Calculated properties

AgMo (space group Cmmm)
functional: DFT-r2SCAN
remark: doubtful: it includes the strain energy of another functional's geometry
ΔH_f: 0.5 eV atom⁻¹

GeSi3O8 (space group C2), -1% biaxial strain in the (001) plane
functional: DFT-PBEsol
a: 7.010 angstrom
lattice parameter b: 7.002 angstrom
c-axis lattice parameter: 6.970 angstrom
ρ: 2.766 g/cc
average nearest-neighbor distance ⟨d_NN⟩: 1.645 angstrom
min. O–1NN distance: 1.630 angstrom

SbTaCl8 (space group P2)
functional: r²SCAN+rVV10
remark: doubtful
conduction-band effective mass: 2.31 m_e

ReLi4O4 (space group I4/m)
functional: revTPSS
remark: doubtful: it includes the strain energy of another functional's geometry
ΔH_f: -1.7 eV atom⁻¹

InScYN3 (space group Cm), +1.5% shear strain between [001] and [010]
functional: mBJ
conduction-band effective mass: 0.47 m_e

W2Si (space group I4/mcm)
functional: DFT-PBEsol
average volume per atom: 14 Å³ per atom

PbEuSeTe (space group R3m), -0.75% biaxial strain in the (0001) plane
functional: SevenNet-0 (machine-learned potential)
average volume per atom: 33 Å³ per atom

NaCl-type sodium bromide, at 2 GPa
functional: DFT-HSE06
calculated VBM–CBM gap: 5.5 eV
measured: NaBr (NaCl structure, Fm-3m) at ambient pressure: band gap = 7.5 eV

Ni2Fe (space group I4/mmm)
functional: DFT-r2SCAN
remark: without LO-TO splitting
highest-frequency Γ mode without LO–TO splitting: 289 1/cm

InGaAlP3 (space group Cm), +1.6% biaxial strain in the (100) plane, other dimensions held
functional: DFT-r2SCAN
directional harmonic mean hole mass ⟨1/m_h*⟩⁻¹: 0.266 m_e
E_strained − E_unstrained: 6.613 meV per atom
mean biaxial stress (tension positive): 2.974 GPa

Bi5SbSe4Te5 (space group Cm), -2.4% biaxial strain in the (001) plane
functional: SevenNet-l3i5+D3(BJ) (machine-learned potential)
E_strained − E_unstrained: 6.022 meV per atom
mean biaxial stress (tension positive): -1.327 GPa

InAgAu3 (space group P3m1), -1% biaxial strain in the (0001) plane
functional: DFT-PBE
DOS within ~0.2 eV of E_F: 0.325 states/eV per atom

VSTe, nanosheet
functional: DFT-PBE
net magnetic moment μ: 0.4 μB/atom

zirconium(IV) silicate (ZrSiO4) (space group P-4m2), on the lattice of ZrTiO4
functional: DFT-PBEsol
average nearest-neighbor distance ⟨d_NN⟩: 1.943 angstrom
average of the 4 shortest interatomic distances from the Si site: 1.901 angstrom

Zn3PBi (space group Pmm2)
functional: DFT-PBE
average volume per atom: 23 Å³ per atom

SnSi5C6 (space group P3m1)
functional: LAK
conduction-band effective mass: 0.44 m_e

TiSiO4 (space group P2)
functional: r²SCAN0
calculated VBM–CBM gap: 6.9 eV

HfVS4, sheet, +1.6% uniaxial strain in its plane, at right angles to a shortest lattice vector
functional: DFT-PBE
DOS within ~0.2 eV of E_F: 0.454 states/eV per atom
DOS spin polarization near E_F: 95.11 %
largest local spin magnetic moment μ_spin: 1.068 μB
E_strained − E_unstrained: 1.792 meV per atom
uniaxial stress (tension positive): 1.104 N/m

4H-stannic sulfide
functional: GW (G0W0@PBE)
calculated direct gap E_g,dir: 2.426 eV
measured: SnS2 (CdI2 type (C6), P-3m1): smallest direct gap = 2.88 eV (direct transition, optical absorption)

Co4FeCrGe2 (space group R-3m)
functional: PET-OMat-S (machine-learned potential)
remark: without LO-TO splitting
highest-frequency Γ mode without LO–TO splitting: 266 1/cm

ditantalum silicide (Ta2Si) (space group I4/mcm), +1% biaxial strain in the (001) plane
functional: PET-OMAD-S (machine-learned potential)
average volume per atom: 16 Å³ per atom

Hf2ZrNbO8 (space group P-4m2), +1.5% uniaxial strain along [110]
functional: DFT-r2SCAN
E_strained − E_unstrained: 3.098 meV per atom
uniaxial tensile stress (negative in compression): 6.266 GPa

lanthanum orthotantalate (LaTaO4) (space group P-4m2)
functional: DFT-PBE
ΔH_f: -2.9 eV atom⁻¹

tantalum monophosphide (TaP) (space group P-6m2), +1.2% biaxial strain in the (0001) plane
functional: PET-OMat-S (machine-learned potential)
E_strained − E_unstrained: 4.573 meV per atom
mean biaxial stress (tension positive): 3.766 GPa

Zn4SSe2Te (space group P3m1)
functional: Stillinger-Weber (force field)
G_VRH: 34.45 GPa
VRH Young's modulus: 91.01 GPa
c11: 150.9 GPa
c12: 72.40 GPa
c13: 52.34 GPa
c33: 117.3 GPa

Al2SeS, nanosheet, on the lattice of Ga2SeS
functional: PW91
calculated direct gap E_g,dir: 2.650 eV

Al3PAsSb (space group P3m1)
functional: PET-MAD-S 1.6 (machine-learned potential)
c44: 33.37 GPa

zirconium chloride (ZrCl4) (space group C2/c), on the lattice of TiCl4
functional: DFT-HSE06
calculated direct gap E_g,dir: 4.628 eV

Cd2HgSe3 (space group P3m1)
functional: DFT-PBEsol
compression modulus: 52 GPa

Cu7KO4 (space group C2/m)
functional: DFT-PBE
remark: doubtful
β (conventional cell): 97.77 degrees

SnIn4SiO10 (space group Amm2)
functional: DFT-PBEsol
ρ: 6.020 g/cc
average nearest-neighbor distance ⟨d_NN⟩: 1.971 angstrom
a: 10.13 angstrom
lattice parameter b: 3.970 angstrom
c-axis lattice parameter: 10.50 angstrom
average In-site bond length (first coordination sphere): 2.151 angstrom

TiPBr, sheet, -3% uniaxial strain in its plane, at right angles to a shortest lattice vector
functional: PET-OMat-S (machine-learned potential)
E_strained − E_unstrained: 12.48 meV per atom
uniaxial stress (tension positive): -4.899 N/m